Task: estimate the DFT (r2SCAN) result for AgCu$_2$NbSe$_4$ in P-42m.
Answer: density-of-states mass of the electrons 1.176 mₑ, electron mass in the lightest direction 1.032 mₑ, electron mass in the heaviest direction 1.655 mₑ, electrons' distance to the next band at their edge 0.74 eV, density-of-states mass of the holes 1.51 mₑ and hole mass in the lightest direction 0.549 mₑ

Q: What does r2SCAN+rVV10 give for CdSn2Br6 in R-3m?
A: The density is 4.80 g/cm³, the energy above competing phases is 48 meV/atom and the cohesive energy is 2.76 eV/atom.

Q: What does hybrid DFT (HSE06) give for Bi$_2$CdHfO$_6$ in R3?
A: The calculated band gap is 4.5 eV.

Q: What does DFT (r2SCAN) give for K$_3$SbS$_4$ in R3m?
A: The calculated band gap is 2.6 eV.

Q: What does optB86b-vdW give for GeBrCl in Pc?
A: The density is 3.72 g/cm³ and the energy above competing phases is 29 meV/atom.

Q: What does r2SCAN+rVV10 give for Pt$_3$ZrTi$_2$S$_{12}$ in P-31m?
A: The formation energy is -1.0 eV/atom.

Task: estimate the r2SCAN, averaged at 300 K result for LiGaO2 in I-42d.
Answer: mean hole mass 2.28 mₑ

Q: What does DFT (r2SCAN) give for SnSbTe in P-3m1?
A: The density is 6.53 g/cm³, the cohesive energy is 2.77 eV/atom and the states at Fermi level is 0.059 per eV per atom.